{"compound": "N dangling bond backed by two Si in which Se replaces the N, close to the interface of Si3N4 and the polar faces of Al0.25Ga0.75N", "system": "1.8 Å into the amorphous Si3N4 from interface 2, the N face, (000-1), of Al0.25Ga0.75N against Si3N4", "method": "HISS", "remark": "one site in one model; shallow levels aren't counted", "preferred charge state in the p-type limit (Fermi level at the Al0.25Ga0.75N VBM) [e]": 2, "equilibrium charge state with E_F at the conduction band edge of Al0.25Ga0.75N [e]": 0.00}